- CuAl2-type Ta2Ni (I4/mcm), Ge incorporated on the Ni sublattice (Ge(Ni)), 12.5% Ge-doped: rev-vdW-DF2 mean density of states in a window of roughly ±0.4 eV centred on E_F 0.882 states/eV per atom
- Hf3CSb (Cmcm), Cl incorporated on the C sublattice (Cl(C)), 1-in-6 replacement: PBEsol mean density of states in a window of roughly ±0.4 eV centred on E_F 0.402 states/eV per atom
- SrNiAl2 (Cmcm), Tl substituting for Al, 1 in 16: r2SCAN mean density of states in a window of roughly ±0.4 eV centred on E_F 0.482 states/eV per atom
- tungsten sulfide WS2 (Pmn21): vdW-DF2 mean density of states in a window of roughly ±0.4 eV centred on E_F 0.295 states/eV per atom
- Cs2TaClBr5 (I4mm), S incorporated on the Cl sublattice (S(Cl)), 1-in-4 replacement: PBEsol mean density of states in a window of roughly ±0.4 eV centred on E_F 0.652 states/eV per atom
- scandium hafnium telluride ScHf3Te8 (C2/m): r2SCAN-L mean density of states in a window of roughly ±0.4 eV centred on E_F 0.290 states/eV per atom
- lanthanum scandium platinum silicide La2ScPt3Si4 (P-4m2), neutral interstitial Pt (Pt(i)), 30-atom host supercell: PBEsol mean density of states in a window of roughly ±0.4 eV centred on E_F 0.434 states/eV per atom
- MgScPd6 (P4/mmm), neutral Sc-on-Mg antisite, 32-atom cell: PBEsol mean density of states in a window of roughly ±0.4 eV centred on E_F 0.788 states/eV per atom
- L12 PtNi3 (Pm-3m): GAM mean density of states in a window of roughly ±0.4 eV centred on E_F 1.436 states/eV per atom, near-E_F spin polarization -73.33 %, maximum spin magnetic moment on a single atom 0.796 μB
- Cr-Ir-Rh-Pd compound CrIr4Rh2Pd (P-4m2): PBEsol mean density of states in a window of roughly ±0.4 eV centred on E_F 1.014 states/eV per atom, near-E_F spin polarization 6.03 %, maximum spin magnetic moment on a single atom 0.767 μB, enthalpy of mixing ΔH_mix from the P4/mmm end members CrRh6Pd and CrIr6Pd -12.44 meV atom⁻¹
- TaCr5 (Cmmm): HSE12s mean density of states in a window of roughly ±0.4 eV centred on E_F 0.426 states/eV per atom
- TaW2CN2 (P3m1): LAK mean density of states in a window of roughly ±0.4 eV centred on E_F 0.293 states/eV per atom
- Y-Rh-Zn compound YRh2Zn3 (P6/mmm), neutral Y vacancy defect (Vac(Y)), 36-atom host supercell: HSE06 mean density of states in a window of roughly ±0.4 eV centred on E_F 0.377 states/eV per atom
- tantalum molybdenum silicide TaMo4Si3 (C2/c), neutral Mo on the Si site (Mo(Si)) (next to 8 Mo and 2 Si), 32-atom host supercell: r2SCAN mean density of states in a window of roughly ±0.4 eV centred on E_F 0.622 states/eV per atom
- A15 Ta3Sn, Ca incorporated on the Sn sublattice (Ca(Sn)), 1-in-8 replacement: rev-vdW-DF2 mean density of states in a window of roughly ±0.4 eV centred on E_F 0.964 states/eV per atom
- La2Ir4Ge3Si (C222), Zn substituting for Ge (4-fold site), 1 in 9: PBEsol mean density of states in a window of roughly ±0.4 eV centred on E_F 0.547 states/eV per atom
- Ti6VSb2 (P-62m): LDA mean density of states in a window of roughly ±0.4 eV centred on E_F 1.067 states/eV per atom
- GeSi7 (R-3m), Sb incorporated on the Si sublattice (Sb(Si)) (next to 6 Si), 1-in-28 replacement: HSE06 mean density of states in a window of roughly ±0.4 eV centred on E_F 0.366 states/eV per atom
- strontium rhodium fluoride SrRhF6 (R-3m), neutral F vacancy defect (Vac(F)), 24-atom host supercell: r2SCAN (remark: doubtful: the cells may differ in a second way, such as a distortion that only some of them made, so their differences needn't come from the stated change) mean density of states in a window of roughly ±0.4 eV centred on E_F 0.297 states/eV per atom, near-E_F spin polarization -68.33 %
- AlB2-type ZrB2, Pb incorporated on the Zr sublattice (Pb(Zr)), 1-in-8 replacement: r2SCAN+SOC mean density of states in a window of roughly ±0.4 eV centred on E_F 0.141 states/eV per atom
- Ag-Cu-Zn compound AgCu5Zn4 (P4/mmm), Mg incorporated on the Ag sublattice (Mg(Ag)), 1-in-4 replacement: vdW-DF2 (remark: doubtful: it relaxed to a cell whose proportions differ from the given one's by over 8%) mean density of states in a window of roughly ±0.4 eV centred on E_F 0.290 states/eV per atom
- La-Ir-Cu-Al compound La2Ir3CuAl4 (C222), neutral interstitial Al (Al(i)), 30-atom host supercell: r2SCAN mean density of states in a window of roughly ±0.4 eV centred on E_F 0.586 states/eV per atom
- V-W-Rh compound VWRh6 (P-6m2): PBEsol mean density of states in a window of roughly ±0.4 eV centred on E_F 0.683 states/eV per atom
- NiAs-type AlP, Sb incorporated on the Al sublattice (Sb(Al)), 1-in-18 replacement: PBEsol mean density of states in a window of roughly ±0.4 eV centred on E_F 0.144 states/eV per atom